When tetragonal VSCl in I41md is calculated with r²SCAN, the magnetic moment is 0.67 μB per atom.
When triclinic K2B2O3S in P1 is calculated with r2SCAN+rVV10, the magnetic moment is 0.00 μB per atom.
When triclinic Ca16Pd3SnO24 in P-1 is calculated with r²SCAN, the magnetic moment is 0.00 μB per atom.
We ran r²SCAN on YScPdCu in P4/nmm and found that its magnetic moment is 0.00 μB per atom.
We ran r²SCAN on tetragonal NaCa2N6 in I4/mmm and found that its magnetic moment is 0.00 μB per atom.
We ran PBE on hexagonal WO3 in P6/mmm and found that its magnetic moment is 0.00 μB per atom.
We ran HSEsol on orthorhombic In4SnTeBr4 in Immm and found that its magnetic moment is 0.00 μB per atom.
When triclinic KGe3AsSe5 in P1 is calculated with r²SCAN, the magnetic moment is 0.00 μB per atom.